Simulation summary

formula, space group, case, functional, result
chalcopyrite copper gallium disulfide, -, "Pt_Ga, 1 in 8", PET-OMat-S (machine-learned potential), substitution energy E_sub 2.24 eV
Fe2Co5Si, Pbam, "(100) surface, 12.0 Å film", r2SCAN meta-GGA, net magnetic moment μ 1.73 μB per atom
Sc3CuO, Cmcm, "(110)-oriented surface, 12.5 Å film", HSE06 hybrid DFT, computed Eg 0.00 eV
La14InAl, P4/mmm, "In_i^{0}, 32-atom cell, from the pure elements", r2SCAN meta-GGA, energy of formation -0.42 eV
Hf3AuN, Pm-3m, -, r2SCAN meta-GGA, lattice parameter a 4.385 Å; calculated density 14.70 g/cm³; average nearest-neighbor distance 2.374 Å; Hf–neighbour distance averaged over the 2 closest atoms 2.193 Å
In2GaP2Sb, Cm, "Zn_In (next to 3 P and 1 Sb), 1 in 12", HSE06 hybrid DFT, substitution energy E_sub 0.33 eV
CsGaS3, P21/c, "Ge_Ga, 1 in 8", r2SCAN+rVV10, substitution energy E_sub 2.22 eV
Mg2Cd2Te3S, Cm, -, DFT (PBEsol), polycrystalline longitudinal sound velocity 3.625 km/s; isotropic aggregate VS 1.725 km/s; θD^el 184.0 K